r2SCAN predicts that Ca4In2Al [No. 166] has a mean Bader basin volume (Ca) of 17.3 Å³, a mean Bader basin volume (In) of 56.2 Å³ and a mean Bader basin volume (Al) of 34.9 Å³.